ScV4 in P4/nmm, no spin / GGA-PBE / E_form 0.07 eV atom⁻¹
YRh3C in Pm-3m / GGA-PBE / E_form -0.50 eV atom⁻¹
F4 H2 Mg1 in Pmn21 / r2SCAN+rVV10 / E_form -2.60 eV atom⁻¹
N2 Sr1 U1 in R-3m / r²SCAN / E_form -1.41 eV atom⁻¹
B1 Pt3 Sc1 in Cmm2 / r²SCAN / E_form -0.91 eV atom⁻¹
Os1 P1 S1 in P21/c / r²SCAN / E_form -0.57 eV atom⁻¹
ferrite (iron) / r²SCAN / E_form 0.00 eV atom⁻¹
Co2 Si2 Tb1 in I4/mmm / r²SCAN / E_form -0.77 eV atom⁻¹
O10 P2 Ta1 V1 in P4/n, spin polarization neglected / r²SCAN / E_form -2.59 eV atom⁻¹
UZrSi in P4/nmm / r²SCAN / E_form -0.64 eV atom⁻¹
L21 Ru2TaGa / r²SCAN / E_form -0.66 eV atom⁻¹
Al1 Os2 Ta1 in Fm-3m / r²SCAN / E_form -0.65 eV atom⁻¹
In1 Pd1 Pt1 in C2/m / r²SCAN / E_form -0.52 eV atom⁻¹
B2 Co2 Er1 in I4/mmm / r²SCAN / E_form -0.55 eV atom⁻¹
molybdenum disilicide in Fddd / r²SCAN / E_form -0.38 eV atom⁻¹ [expt.: MoSi2 (I4/mmm): formation enthalpy = -31.48 kcal/mol (298 K)]
Ir1 Ru1 Si1 in Pnma / r²SCAN / E_form -0.50 eV atom⁻¹